Ni5PdZn6 (Cmmm) | DFT (r2SCAN) | ρ × λ (worst axis) 15.1 ×10⁻¹⁶ Ω m²